Calculated properties

Task: estimate the r2SCAN result for orthorhombic Pt14VTi [Imm2].
Answer: net magnetic moment μ 0.0 μ_B/atom

Task: estimate the rMS-RPBEl result for hexagonal FeGe [P6/mmm] (+0.8% uniaxial strain along [11-20]).
Answer: electronic DOS in a window of about ±0.2 eV centered on the Fermi energy 0.648 states/eV per atom, spin polarisation in the vicinity of the Fermi level -39.81 % and largest atomic spin magnetic moment 1.546 μB
Experiment gives unstrained FeGe (hexagonal, P6/mmm) an ordered moment of 1.67 μB (for Fe, 4.2 K).